At the r2SCAN with half a core hole level, an O atom (neighbours Zn at 1.91 Å (which has 4 O), Zn at 1.92 Å (5 O), In at 2.03 Å (5 O)) in a-InGaZnO$_{4}$ (cooling rate 270 K/ps) (defect-free, quenched sample 3, 1 eV broadening, energy scale calibrated to ZnO's measured peak) (remark: such values missed their lab check; a learned potential made the glass) shows a X-ray absorption onset E$_{onset}$ at the O K edge (0.25 Mb criterion) of 531.18 eV, an O K-edge XAS intensity-weighted average energy (IWAE, 528–548 eV) of 538.85 eV, a X-ray absorption peak energy E$_{p}$ (O K edge, 1st of 4 peaks) of 534.3 eV, an absorption peak position E$_{peak}$ at the O K edge (peak 2 of 4) of 537.1 eV, a photon energy at the 3rd of 4 O K-edge absorption maxima of 540.8 eV and an O K-edge XAS peak position (4th of 4 peaks) of 543.1 eV.